Simulation summary

1. Bi₆WO₁₂ (bismuth tungsten oxide) (R3̄): r2SCAN+rVV10 average self-force constant of Bi 207 N/m, average self-force constant of W 500 N/m, average self-force constant of O 152 N/m
2. CuFeF6 (R-3): r2SCAN+U average self-force constant of Cu 382 N/m, average self-force constant of Fe 322 N/m, average self-force constant of F 134 N/m